Simulation summary

In2SeS (Pmn21), (110) surface, 3.8 Å film
functional: HSE06
theoretical smallest direct gap: 1.626 eV

tetragonal KAuC2 (P4/mmm), (110) surface plane, film 6.0 angstroms in thickness
functional: HSE12
theoretical smallest direct gap: 3.639 eV

Sn2SSe3 (Cm), sheet, 1 layer
functional: r²SCAN+D3(BJ)
theoretical smallest direct gap: 1.276 eV

orthorhombic GaBiO4 (Cmmm)
functional: HSE06
theoretical smallest direct gap: 0.771 eV

rhombohedral In5NAs3Sb (R3m), (11-20) surface plane, film 6.3 angstroms in thickness
functional: HSE06
theoretical smallest direct gap: 1.146 eV

monoclinic Sr2Ta2O7 (C2/m)
functional: HSE12s+SOC
theoretical smallest direct gap: 6.597 eV
experiment: Sr2Ta2O7 (Cmcm): band gap = 4.6 eV (powder)

monoclinic Pb2O3 (P21/c), (001) surface plane, film 10.8 angstroms in thickness
functional: HISS
theoretical smallest direct gap: 2.456 eV

rhombohedral ordered ZnS0.75Te0.25 (R3m)
functional: r²SCAN+D3(BJ)-ATM
theoretical smallest direct gap: 0.740 eV

rhombohedral HfS2 (R-3m), 2D sheet, thickness 1 layer
functional: r²SCAN+rVV10
theoretical smallest direct gap: 2.429 eV

tetragonal AgZn2BO4 (I-42m), (100) surface plane, film 11.8 angstroms in thickness
functional: HSE06
theoretical smallest direct gap: 2.137 eV

tetragonal RbLiWO4 (I-4), (100) surface plane, film 11.5 angstroms in thickness
functional: HSE06
theoretical smallest direct gap: 6.054 eV

monoclinic Sb6SeTe8 (C2/m), 2D sheet, 2L
functional: HISS
theoretical smallest direct gap: 0.871 eV
directionally averaged hole effective mass (harmonic mean): 0.794 m₀

tetragonal Ag2AlBSe4 (I-4), (100) surface plane, film 5.8 angstroms in thickness
functional: HSE06
theoretical smallest direct gap: 2.583 eV

orthorhombic ordered Cs0.5Rb0.5Au (Amm2)
functional: HSEsol+SOC
theoretical smallest direct gap: 0.255 eV

Na6AsBi (P-6m2), (11-20) surface, 7.9 Å film
functional: HISS
theoretical smallest direct gap: 0.367 eV

orthorhombic Sn2GeSiO8 (Imm2), (010) surface plane, film 9.7 angstroms in thickness
functional: r2SCAN
theoretical smallest direct gap: 1.516 eV

tetragonal LaAuO (P4/nmm), (101) surface plane, film 7.0 angstroms in thickness
functional: r²SCAN+D3(BJ)-ATM
theoretical smallest direct gap: 1.258 eV

Cu2HgSiS3Se (Cm), (010) surface, 3.9 Å film
functional: PBEsol
theoretical smallest direct gap: 1.389 eV

Sn2GeSi (I-42d), (110) surface, 8.6 Å film, hydrogen-capped
functional: HISS
theoretical smallest direct gap: 1.926 eV

orthorhombic In2STe2 (Imm2), (100) surface plane, film 4.4 angstroms in thickness
functional: HSE12
theoretical smallest direct gap: 2.789 eV

LaYbO3 perovskite, (100) surface plane, film 12.0 angstroms in thickness
functional: N12
remark: 4f levels left out
theoretical smallest direct gap: 3.263 eV

monoclinic SrGeN2 (P21/c), (001) surface plane, film 7.9 angstroms in thickness
functional: HSE06
theoretical smallest direct gap: 2.397 eV

trigonal GeGaSbSe (P3m1), 2D sheet, 2L
functional: HSE12
theoretical smallest direct gap: 1.380 eV
directionally averaged hole effective mass (harmonic mean): 0.153 m₀

KNaGe2As2, film with its surfaces parallel to the (11-20) planes, ≈8 Å thick, Na → Li substitution at the outermost Na sites
functional: HSE12s
remark: doubtful: the cells may differ in a second way, such as a distortion that only some of them made, so their differences needn't come from the stated change
theoretical smallest direct gap: 1.381 eV

FrTlCl3, film with its surfaces parallel to the (110) planes, ≈8 Å thick, Cl → I substitution at the outermost Cl sites
functional: HSE06
theoretical smallest direct gap: 1.282 eV

tetragonal Ra2MgF6 (I4/mmm)
functional: HSE06
theoretical smallest direct gap: 8.555 eV

In2HfO5, film with its surfaces parallel to the (001) planes, ≈11-Å-thick layer with the outermost In substituted by Ga, indices in the ordered crystal's lattice basis
functional: vdW-DF
theoretical smallest direct gap: 2.324 eV

monoclinic MgCu2SiSSe3 (Cm), (010) surface plane, film 4.0 angstroms in thickness
functional: HSE06
theoretical smallest direct gap: 3.372 eV

BaSrTe2 (R3m)
functional: HSE06
theoretical smallest direct gap: 2.968 eV
directionally averaged hole effective mass (harmonic mean): 0.378 m₀

Ag2PdF4, film with its surfaces parallel to the (010) planes, ≈9-Å-thick layer with the outermost F substituted by Cl, indices in the ordered crystal's lattice basis
functional: LDA
theoretical smallest direct gap: 1.155 eV

Fr3OI (P63/mmc), (10-10) surface, 7.0 Å film
functional: TM
theoretical smallest direct gap: 1.478 eV

trigonal LiLaAg2P2 (P-3m1)
functional: sX-LDA
remark: doubtful: the gap is so narrow that the bands may be crossed or inverted
theoretical smallest direct gap: 0.935 eV